formula; system; method; remark; result
polar orthorhombic (Pca21) ZrO₂ with Ba on 3.12% of the cation sites and Ta on 6.25% of the cation sites; 0 GPa, one Zr₂₉Ta₂BaO₆₄ quasirandom supercell, spatially uniform +P to −P switching, cross-plane oxygen motion through Pbcm; GGA-PBEsol; "the same calculation in r2SCAN+rVV10 missed its lab check; real films switch at far lower fields"; "Ec (intrinsic, max. path slope, forward) 14.7 MV/cm; theoretical intrinsic coercivity from the steepest slope of the polarization-reversal path, backward 15.1 MV/cm"
gas-phase reaction Hf(N(CH₃)₂)4 + H₂O₂ → Hf(N(CH₃)₂)3(OOH) + HN(CH₃)₂; -; ωB97M-V//ωB97X-D3(BJ); "this method missed its lab check on activation energies; part of the path wasn't followed, so the barrier may be higher"; enthalpy of activation at 298 K (singlet pathway, from separated reactants) -57.6 kJ/mol
Hf(CH₃)* → Hf* + CH₃* (HfSi(210), b < c < a, Si-terminated); -; rev-vdW-DF2; this method missed its lab check; barrier height from the adsorbed reactant to the transition state 1.40 eV
adsorbate-free Ir(111) surface; ordered monolayer of the phosphonic acid C6H7O3P (R-PO(OH)2 → RPO3H* + ½ H2, R = phenyl), 3.93 molecules per square nanometre, with 2 in the computational cell; r²SCAN+rVV10 on rev-vdW-DF2 geometries; "not checked against measurements; a thicker slab probably binds a little more strongly"; reaction energy per molecule relative to the uncoated surface and gas-phase molecules (negative = favorable) -1.90 eV